crystal, space group, functional, remark, result
intermetallic NbRhCu4, F-43m, HSE06, -, density of states within about 0.2 eV of the Fermi level 0.145 states/eV per atom
barium magnesium oxide BaMg3O4, Cmmm, PET-OMAD-S (machine-learned potential), without LO-TO splitting, highest zone-center phonon 563 cm-1
tungsten gallium carbide W2GaC, P63/mmc, revTPSS, -, volume 13 Å³/atom
rubidium tantalum fluoride RbTaF3, Pm-3m, WC, "doubtful: a missing or small moment may come from starting with too little spin, or none", density of states within about 0.4 eV of the Fermi level 0.944 states/eV per atom